DFT results

cubic BN (F-43m) with a 1.56% Sn fraction on the B sublattice (1.3×10²¹ cm⁻³), non-SOC calculation, ordered array of neutral impurities, host at its undoped r2SCAN lattice constants | r2SCAN meta-GGA (remark: the same calculation in HSE06 missed its lab check) | rigid-band electron optical effective mass of the undoped host at equal carrier density: 0.417 m_e | unscreened intraband plasma energy ħω_p of the dopant-free host with the Fermi level rigidly shifted to the same electron density: 2.10 eV